r²SCAN run on diamond-cubic carbon, migration of the Ge_C–V_C pair, 2- charge state (remark: this method missed its lab check) finished: migration barrier (in all three dimensions) = 8.23 eV
r2SCAN with HSE06 band edges run on ZnRhF5 in C2/c, In on Zn's site (remark: further charges may be stable) finished: emission width at 300 K (hole capture at charge 0) = 0.56 eV
r2SCAN+rVV10 with HSE06 band edges run on CdMoTeO6 in P-421m, Cd on Te's site finished: unpaired electrons (charge +2) = 2, unpaired electrons (charge +1) = 1, unpaired electrons (charge 0) = 0.00, unpaired electrons (charge -2) = 0.00
HSE run on cubic gallium arsenide, arsenic antisite on the gallium site (As_Ga) finished: net spin moment (charge +2) = 0 μB, net spin moment (charge +1) = 1 μB, net spin moment (charge 0) = 0 μB
r2SCAN with HSE06 band edges run on CaVAsO6 in P-31c, O vacancy (remark: further charges may be stable; By its imaginary polar vibration the perfect crystal would distort at 0 K, and these numbers are for the undistorted form) finished: transition level above valence band (+2/+1) = 2.11 eV, transition level below conduction band (+2/+1) = 1.00 eV
r2SCAN with HSE06 band edges run on Ca5Si2N6 in C2/m, silicon antisite on the nitrogen site (Si_N), site 4i at 0.39 0 0.58, in the growth that favours it most finished: formation energy with Fermi level in mid gap = 2.38 eV
r²SCAN run on YMn4Al8 in I4/mmm, (101) slab, terminated by a half-occupied layer of Al, with Al and Mn2Al2 beneath and, on the other side, terminated by a half-occupied layer of Al, with YMn2Al2 beneath finished: mean surface energy = 1.62 J/m², mean tensile surface stress averaged over directions = 0.2 N/m
HSE run on Y3GaS6 in Cmc21, gallium antisite on the sulfur site (Ga_S), site 4a at 0 0.46 0.77 (remark: further charges may be stable) finished: transition level above valence band (+3/+2) = 1.44 eV, transition level below conduction band (+3/+2) = 1.66 eV, transition level above valence band (+2/+1) = 1.56 eV, transition level below conduction band (+2/+1) = 1.54 eV, transition level above valence band (+1/0) = 2.14 eV, transition level below conduction band (+1/0) = 0.95 eV